{"formula": "C₁₀H₁₆ClN", "sg": "P2₁", "xc": "r2SCAN+rVV10", "electron band mass [m_e]": 3.00}